{"compound": "SiO2 on Si(001) (model 2)", "system": "Si atom (bonded to 1 H at 1.48 Å and 4 O at 1.69 to 1.81 Å; bonded to the added H; 2.6 Å into the amorphous SiO2 from the interface) at interstitial H (charge -1; 3.8 Å into the amorphous SiO2 from the interface) in a stack", "method": "PBEsol ΔSCF on HSE06 geometries", "remark": "atoms' shifts narrowly missed their lab check; one small model of the interface; the frozen core made Si's shifts 12% too large in test molecules; includes this model's interface dipole", "core-level Si 2p binding-energy shift (relative to the mean line inside the Si without the defect) [eV]": 2.09, "initial-state part of the Si 2p shift (relative to the mean line inside the Si without the defect) [eV]": 0.17, "final-state (screening) part of the Si 2p shift (relative to the mean line inside the Si without the defect) [eV]": 1.92}
{"compound": "heterostructure of SiO2 on 4H-SiC with (11-20) substrate orientation", "system": "Si atom (bonded to 3 C at 1.75 to 1.82 Å; 0.0 Å from the defect's centre; 1.1 Å into the 4H-SiC from the interface) at a Si dangling bond (backed by three C) (charge +1; 1.1 Å into the 4H-SiC from the interface) in a stack", "method": "HSE06 ΔSCF", "remark": "atoms' shifts narrowly missed their lab check; one small model of the interface; the frozen core made Si's shifts 12% too large in test molecules", "core-level Si 2p binding-energy shift (relative to the same atom without the defect) [eV]": 1.56}